Computed values

Formula, Symmetry, Case, Functional, Remark, Result
LiMgGeO2(BO3), Pbam, F on O's site, the study of a defect in HSE06 (on r2SCAN+rVV10's structures), -, "dopant donor ionisation energy from the conduction-band edge calculated with HSE06 1.16 eV; defect acceptor ionization energy E_A − E_V calculated with HSE06 4.53 eV; HSE06 ionization energy of the deepest defect level, measured from the nearer band edge 1.16 eV"
Na15Mg4Al7Sn4O30, #5, fluorine substitutional on oxygen (F_{O}), a hydrogen-like model (on r2SCAN's band mass), a hydrogen-like estimate, "dopant donor ionisation energy from the conduction-band edge calculated with HSE06 0.08 eV; HSE06 ionization energy of the deepest defect level, measured from the nearer band edge 0.08 eV"
Ba3Sr3Be2O8, R32, F on O's site, the study of a defect in HSE06 (with r2SCAN's lattice and size correction), -, "dopant donor ionisation energy from the conduction-band edge calculated with HSE06 0.32 eV; HSE06 ionization energy of the deepest defect level, measured from the nearer band edge 0.32 eV"
Bi2O3, P-421c, F on O's site, a hydrogen-like model (on r2SCAN+rVV10's band mass), a hydrogen-like estimate, "dopant donor ionisation energy from the conduction-band edge calculated with HSE06 0.00 eV; HSE06 ionization energy of the deepest defect level, measured from the nearer band edge 0.00 eV"
VO(AsO4), #62, fluorine substitutional on oxygen (F_{O}), the study of a defect in HSE06 (on r2SCAN's structures), -, "dopant donor ionisation energy from the conduction-band edge calculated with HSE06 2.01 eV; HSE06 ionization energy of the deepest defect level, measured from the nearer band edge 1.57 eV"
fergusonite YTaO4, #15, zirconium substitutional on yttrium (Zr_{Y}), the study of a defect in HSE06 (with r2SCAN's lattice and size correction), -, "dopant donor ionisation energy from the conduction-band edge calculated with HSE06 0.74 eV; defect acceptor ionization energy E_A − E_V calculated with HSE06 5.38 eV; HSE06 ionization energy of the deepest defect level, measured from the nearer band edge 0.74 eV"